Simulation summary

| crystal | symmetry | theory | remark | hole Fröhlich polaron binding energy [meV] | large-polaron binding energy for electrons [meV] |
|---|---|---|---|---|---|
| monoclinic CoAs2 | - | r²SCAN | By 300 K the gap moves by over half of itself, which is too much for a theory of second order | 5 | 7 |
| Al7BN8 | Cm, No. 8 | r²SCAN | - | 193 | 103 |
| beta-GaS | P63/mmc | r²SCAN | - | 33 | 28 |
| ferroelectric LiTaO3 | - | r²SCAN | - | 363 | 246 |
| MgSnN2 | Pna21, No. 33 | r²SCAN | - | 93 | 35 |
| SrCa2O3 | P-3m1, No. 164 | r²SCAN | - | 254 | 157 |
| 2H-MoSeS | - | r²SCAN | - | 1 | 1 |
| ordered In0.25Ga0.75N | Cm, No. 8 | r²SCAN | - | 86 | 30 |
| ordered GeSe0.5S0.5 | Pmc21, No. 26 | r²SCAN | - | 24 | 14 |
| GeS2 | I-42d, No. 122 | r²SCAN | - | 39 | 51 |
| β-NaFeO2-type MgSiN2 | - | r²SCAN | - | 200 | 91 |
| rock-salt MgS | - | r²SCAN | - | 121 | 67 |
| ordered GaSb0.25As0.75 | P-43m, No. 215 | r²SCAN | - | 4 | 1 |
| o-HfO2 | Pca21, No. 29 | r²SCAN | - | 257 | 255 |
| ZnScRhO4 | Imma, No. 74 | r²SCAN | - | 143 | 78 |
| Ga4Sb3As | I-42m | r²SCAN | - | 2 | 1 |
| TcP3 | Pnma | r²SCAN | - | 16 | 15 |
| CaIrO3-type MgGeO3 | - | r²SCAN | - | 326 | 129 |
| Ga3AlO6 | P-1 | r²SCAN | - | 412 | 106 |
| Na3AlP2 | Ibam | r²SCAN | - | 96 | 46 |
| CsAuSe3 | C2/c, No. 15 | r²SCAN | - | 12 | 9 |
| Th3P4 | I-43d, No. 220 | r²SCAN | - | 16 | 10 |
| Sr2ZrO4 | Pbam, No. 55 | r²SCAN | - | 338 | 180 |
| kyawthuite (BiSbO4) | C2/c | r²SCAN | - | 249 | 141 |
| ZnAl2Te2Se2 | C2, No. 5 | r²SCAN | - | 24 | 14 |
| ordered In0.5Al0.5N | Pna21, No. 33 | r²SCAN | - | 121 | 43 |
| ordered Ga0.75Al0.25N | P-43m, No. 215 | r²SCAN | - | 112 | 47 |
| Ho(OH)2Cl | P21/m, No. 11 | r²SCAN | - | 214 | 163 |
| LiSr3NbO6 | R-3c, No. 167 | r²SCAN | - | 372 | 249 |
| stannite Cu2ZnGeS4 | I-42m, No. 121 | r²SCAN | - | 17 | 8 |
| BaTi4O9 | Pmmn, No. 59 | r²SCAN | - | 434 | 308 |
| CuPt2S4 | P2/m | r²SCAN | - | 2 | 1 |